- W2Mo (Cmme, orthorhombic): r2SCAN longest W–X distance (X = first-shell neighbor) 2.749 Å
- cubic spinel ZnIn2O4, +2% uniaxial strain along [110], other dimensions held: PBEsol total energy per atom referenced to zero strain 3.316 meV/atom, uniaxial stress (tension positive) 4.533 GPa